{"compound": "NaCoAs", "space_group": "P4/nmm, no. 129", "method": "r²SCAN", "shear modulus [GPa]": 31, "Young's modulus [GPa]": 76}
{"compound": "Pd4CdSi3 (010)", "space_group": "Pmn21, no. 31", "method": "r²SCAN", "surface energy [J/m2]": 1.03}
{"compound": "Ca2LaNdO4 (103)", "space_group": "Imma, no. 74", "method": "r²SCAN", "surface energy [J/m2]": 0.98}
{"compound": "eulytine (Bi4Si3O12)", "method": "r2SCAN+rVV10", "net moment [μB/atom]": 0.00}
{"compound": "GaCr2Te4", "space_group": "Fd-3m, no. 227", "method": "r²SCAN", "largest atomic moment [μB]": 3.39, "magnetisation [T]": 0.40, "size of the spin polarisation at Fermi level [%]": 67, "lead of parallel spins over the best other order [meV per magnetic atom]": 56}
{"compound": "Na2LuO2", "space_group": "P-3m1, no. 164", "method": "r2SCAN+rVV10", "net moment [μB/atom]": 0.00}
{"compound": "Mg14GeO13", "space_group": "R-3m, no. 166", "method": "r²SCAN", "volume [Å³/atom]": 9.9}
{"compound": "K3GeBS5", "space_group": "P-1, no. 2", "system": "temperature: 300", "method": "Boltzmann equation in r2SCAN", "mean width of the phonons, as a share of their frequency, at 300 K by the Boltzmann equation in r2SCAN [%]": 9.99}
{"compound": "cubic BAs (210)", "method": "r2SCAN+rVV10", "remark": "may be polar", "surface energy [J/m2]": 2.05}
{"compound": "RbNi2CoO6", "space_group": "C2/m, no. 12", "method": "r2SCAN+U", "density [g/cm³]": 4.40, "energy above competing phases [meV/atom]": -36}
{"compound": "Y2IrO6", "space_group": "P21/c, no. 14", "method": "HSE06", "calculated band gap [eV]": 1.83}
{"compound": "NaZnMoO4(OH)", "space_group": "Pnma, no. 62", "method": "r2SCAN+rVV10", "net moment [μB/atom]": 0.00}
{"compound": "Ti4N5", "space_group": "Cmcm, no. 63", "method": "r²SCAN", "volume [Å³/atom]": 9.8}
{"compound": "MnTiN2 (112)", "space_group": "I-42d, no. 122", "method": "r²SCAN", "remark": "may be polar", "surface energy [J/m2]": 2.00}
{"compound": "BaSm2PdO5", "space_group": "Pnma, no. 62", "method": "r²SCAN", "remark": "4f levels left out", "calculated band gap [eV]": 2.09}
{"compound": "Pd3Pb2S2", "space_group": "Pmmn, no. 59", "method": "r²SCAN", "shear modulus [GPa]": 18, "Young's modulus [GPa]": 50}